Computed values

- Zr3MoIn2C2 [#156]: r2SCAN intrinsic resistivity at 300 K 44.8 uOhm cm
- Cd3Hg3S2Se4 [#156]: Stillinger-Weber (force field) G_Hill 26.72 GPa, polycrystalline Young's modulus (Hill) 69.21 GPa, elastic constant C11 94.30 GPa, elastic constant C12 39.27 GPa, elastic constant C13 35.51 GPa, elastic constant C33 98.17 GPa
- NaAsSe2 [R-3m]: WC CBM effective mass 0.14 m₀
- MgCdGe2As4 [#82]: PBE0 theoretical band-gap energy 1.66 eV